1. cubic CaYPt2 (Fm-3m, #225), (110) slab, 4.9-Å-thick slab: DFT-r2SCAN work function 2.77 eV
2. La6CSb2, thin film exposing the (111) face, ~12 Å thick, indexed on the ordered crystal's axes, outermost La replaced by Y: DFT-HSE06 work function 3.51 eV